Computed values

Crystal  Space group  System  Functional  Result
Nb1 O8 Ti3  P2/m  (010) biaxial strain, ε_∥ = +2%, ε_⊥ = 0  vdW-DF-cx  energy relative to the unstrained cell 12.76 meV/atom; mean in-plane stress, positive in tension 8.815 GPa
YGa2AlP4  Pm  -  PBEsol  density 3.481 g/cm³; mean distance to the nearest neighbour 2.388 Å; lattice constant a 6.490 Å; lattice constant b 3.945 Å; lattice constant c 7.068 Å; β of the conventional cell 90.70 °
Mo1 N2 W1  P6₃/mmc  (0001) biaxial strain, ε_∥ = +3%, ε_⊥ = 0  PET-MAD-S 1.6 (machine-learned potential)  energy relative to the unstrained cell 37.19 meV/atom; mean in-plane stress, positive in tension 18.54 GPa
Ge2 Ru1 Sc1  Fm3̄m  -  PBEsol  volume 15.5 Å³/atom